Computed values

According to r2SCAN, an O atom (bonded to 1 In, 2 Ga and 1 Zn; 3.88 Å from the defect) at interstitial H (charge -1; as a hydroxyl; nearest metals Zn at 2.4 Å, Ga at 2.4 Å, Ga at 2.8 Å, Ga at 3.4 Å and Ga at 3.6 Å) in melt-quenched amorphous InGaZnO4 (quench rate 270 K/ps) (remark: not checked against measurements; a learned potential made the glass; metals trap two of the electrons, and in HSE06 such forms are almost never as stable as charge +1; includes a lasting rearrangement of the glass; without the cell's charged background, about 0.2 eV higher per unit of positive charge; with the core hole its sign may differ) has an initial-state chemical shift of the O 1s binding energy from its mean in the defect-free film of 0.15 eV and an initial-state contribution to the O 1s binding energy shift, referenced to the same atom with no defect present of -0.18 eV.